First-principles data

Li2S4SnZn [I-42m, No. 121]
functional: optB88-vdW
remark: doubtful: it includes the strain energy of another functional's geometry
ΔH_f: -1.06 eV atom⁻¹

NaGaF4 [I-4m2]
functional: revPBE
ΔH_f: -2.45 eV atom⁻¹

Hg3S2Se2Zn [Cm, No. 8]
functional: r2SCAN
remark: doubtful
ΔH_f: -0.36 eV atom⁻¹

Hf5N6W [P4/mmm, No. 123]
functional: rVV10
remark: doubtful: it includes the strain energy of another functional's geometry
ΔH_f: -1.40 eV atom⁻¹

cubic perovskite cesium magnesium fluoride
functional: PBEsol
ΔH_f: -3.20 eV atom⁻¹

Ba2ClN [R-3m, No. 166]
functional: PET-OMAD-S (machine-learned potential)
ΔH_f: -1.39 eV atom⁻¹

NbP3Ta2 [P-62c, No. 190]
functional: r2SCAN
ΔH_f: -0.47 eV atom⁻¹

CoMnSn4 [I422, No. 97]
functional: PBEsol
remark: not the ground state
ΔH_f: -0.03 eV atom⁻¹

CoPtTe2 [R-3m, No. 166]
functional: PBE
remark: doubtful
ΔH_f: 0.09 eV atom⁻¹

AgCu3O2 [R-3m, No. 166]
functional: PBEsol
remark: doubtful
ΔH_f: -0.30 eV atom⁻¹

Al2Ga2AsPSb2 [Pm]
functional: LDA
remark: doubtful: it includes the strain energy of another functional's geometry
ΔH_f: -0.22 eV atom⁻¹

MoO9W2 [Cmmm, No. 65]
functional: PW91
ΔH_f: -2.14 eV atom⁻¹

ordered W0.5Mo0.5N [P3m1, No. 156]
functional: SevenNet-0 (machine-learned potential)
ΔH_f: -0.23 eV atom⁻¹

Al2CoNb [I-4m2, No. 119]
functional: PET-OMat-S (machine-learned potential)
ΔH_f: -0.24 eV atom⁻¹

AuCdLiSn [F-43m, No. 216]
functional: r2SCAN
ΔH_f: -0.25 eV atom⁻¹

ordered In0.5Al0.5As [F-43m, No. 216]
functional: PBEsol
ΔH_f: -0.29 eV atom⁻¹

H3NaNbO [P-1, No. 2]
functional: PBEsol
remark: doubtful: it includes the strain energy of another functional's geometry
ΔH_f: -0.69 eV atom⁻¹

Al2AsIn3Sb4 [R3m, No. 160]
functional: PBE
ΔH_f: -0.15 eV atom⁻¹

Al2NbRu4Ti [P4/mmm, No. 123]
functional: PET-OMat-S (machine-learned potential)
ΔH_f: -0.70 eV atom⁻¹

HfO8VW2 [P2/m, No. 10]
functional: PBEsol
ΔH_f: -2.36 eV atom⁻¹

MnFeP2 [Cc]
functional: PET-OMat-S (machine-learned potential)
ΔH_f: -0.64 eV atom⁻¹

CdCo2O6Sn [R3, No. 146]
functional: PBEsol
ΔH_f: -1.21 eV atom⁻¹

HfTi6C2N5 [R3m]
functional: PBEsol
ΔH_f: -1.66 eV atom⁻¹

Fe2O6Re [P42/mnm, No. 136]
functional: PBE+U
ΔH_f: -1.82 eV atom⁻¹